| Crystal | System | Theory | Remark | Lowest-energy charge state with the Fermi level at the In0.5Ga0.5As valence band edge [e] | Equilibrium charge state with E_F at the conduction band edge of In0.5Ga0.5As [e] |
|---|---|---|---|---|---|
| As on Ga's site near the interface of Al2O3 on cation-terminated In0.5Ga0.5As(001) | 0.6 Å into the In0.5Ga0.5As from interface 1, the upper cation-terminated (001) face of In0.5Ga0.5As against Al2O3 | DFT-r2SCAN | one site in one model; shallow levels aren't counted | 2 | 0.00 |